crystal; theory; remark; conduction band minimum (CBM) composition, In part [%]; conduction band minimum (CBM) composition, Si part [%]; conduction band minimum (CBM) composition, O part [%]
a-In-Si-O with an In:Si atomic ratio of 5:1; HSE06 hybrid DFT; "a learned potential made the glass; not checked against measurements"; 45; 2; 53